Task: estimate the rev-vdW-DF2 result for inward diffusion of N at the Cu(100) surface (the most weakly bound atom of an adsorbed layer of 5.1 N atoms/nm² (3 per cell), with the others left on the surface, from its most stable site on the surface to that up to 2.15 Å deep) (remark: not checked against measurements; metastable, as a structure with two adatoms bonded lies lower).
Answer: overall barrier (without zero-point energy) 1.37 eV, zero-point correction to the barrier -0.03 eV and rate prefactor (300 °C) 5.9e+12 s⁻¹

Q: What does HSE06 at r2SCAN's lattice give for a lanthanum atom occupying a hafnium lattice site paired with a hydrogen interstitial defect (La_Hf–Hᵢ) in monoclinic HfO₂ (P2₁/c, monoclinic) (charge state 0, C1 symmetry)?
A: The bond length H-O (at the defect) is 0.974 Å and the distance H···O (to the nearest acceptor that the defect's H faces) is 1.875 Å.